First-principles data

At the PBE level, cubic Ir₃Mn [Pm-3m] shows a largest atomic moment of 2.52 μB, a magnetisation of 0.43 T, a size of the spin polarisation at Fermi level of 52 % and a lead of parallel spins over the best other order of 31 meV per magnetic atom. According to r2SCAN+rVV10, monoclinic MnO₆P₂ [C2] has a formation energy of -2.3 eV/atom. According to r²SCAN, CoICl [I212121] has a density of 3.74 g/cm³ and a cohesive energy of 3.07 eV/atom. According to r²SCAN, hexagonal Ir₂K₃NdO₉ [P6₃/mmc] has a formation energy of -1.7 eV/atom. At the r2SCAN+U level, CsRbNi2F6 [Fm-3m] shows a volume of 14 Å³/atom. According to r2SCAN+rVV10, monoclinic I₆LuNa₃ [C2] has a magnetic moment of 0.0 μB/atom. According to r²SCAN, monoclinic MoN₅PZn₂ [Cc] has a density of 4.58 g/cm³, an energy above competing phases of 140 meV/atom and a cohesive energy of 4.36 eV/atom. According to a learned potential, on a structure that the potential relaxed and DFT didn't, monoclinic MoO₇RbSb₂ [Cm] has a volume by a learned potential, on a structure that it relaxed and DFT didn't of 14.94 Å³ per atom, a formation energy by a learned potential, on a structure that it relaxed and DFT didn't of -1.709 eV per atom and an energy above rivals by a learned potential, on a structure that it relaxed and DFT didn't of 153 meV per atom. According to HSE06, tetragonal ordered BaHg₀.₅Cd₀.₅O₂ [P4/mmm] has a computed least direct gap of 1.40 eV. According to r²SCAN, tetragonal Co₂NiTi [P4/mmm] has a density of 8.06 g/cm³, an energy above competing phases of 20 meV/atom, a cohesive energy of 4.97 eV/atom and a states at Fermi level of 0.53 per eV per atom. At the r2SCAN+rVV10 level, tetragonal MgO₄Sb₂ [I4/mmm] shows a density of 5.63 g/cm³, an energy above competing phases of 119 meV/atom and a cohesive energy of 4.52 eV/atom. In experiments on MgO4Sb2 (P42/mbc), the density is 5.09 g/cm³. According to PBE, tetragonal B₄Ta₅Zn [P4/m] has a density of 13.68 g/cm³, an energy above competing phases of 102 meV/atom, a cohesive energy of 7.25 eV/atom and a states at Fermi level of 0.31 per eV per atom.